DFT results

- (001) orthorhombic Cu3 Ni1 surface in Pmmn, 4.3 Å film: BEEF-vdW (remark: doubtful: it includes the strain energy of another functional's geometry) surface formation energy 1.43 J/m^2
- CsLiCu2Br4 in I222: r²SCAN a 6.675 angstrom, b-axis lattice constant 8.468 angstrom, unit-cell parameter c 9.146 angstrom